Compound; Case; Functional; Remark; Result
Mo diffusion along the Σ11 [1-10] symmetric tilt boundary with a (113) boundary plane in fcc Rh; -; r²SCAN; this method missed its lab check; "energy of Mo in the substitutional position above its ground-state configuration there 0.00 eV; relative energy of the substitutional Mo–vacancy pair on Rh sites, referenced to the most stable Mo state there 1.47 eV"
Mo diffusion along the Ir(111)/Ti-terminated TiN(111) coincidence interface; 16:13 supercell match, relative rotation 13.9°, with the strain (0.8% and 0.8%) applied to TiN; RPBE; "the same calculation in r2SCAN missed its lab check; an idealized interface"; energy of Mo in the substitutional position above its ground-state configuration there 0.00 eV